| crystal | case | theory | result |
|---|---|---|---|
| the second intermediate in the aqueous cleavage of the Hf-O bond of Hf(OH)3-OHf(OH)3 (a cluster model of HfO2) by H3PO4 | no further explicit waters, etchant at 1 mol/L, a path on which the metal first binds the new group; at this point: with the bond whole and a new group other than water on the metal | B3LYP-D4/C-PCM | Hf–O distance to the leaving group 1.956 angstrom |
| fourth transition state in the aqueous cleavage of the Hf-O bond of HfF3-OHf(OH)3 (a cluster model of HfO2) by H2O2 (keeping its O-O bond) | 3 further explicit waters, etchant at 1 mol/L, a path on which the metal first binds the new group; at this point: Hf-O breaks | B3LYP-D4/C-PCM | Hf–O distance to the leaving group 2.937 angstrom; magnitude of the imaginary frequency ν‡ 99 cm^-1 |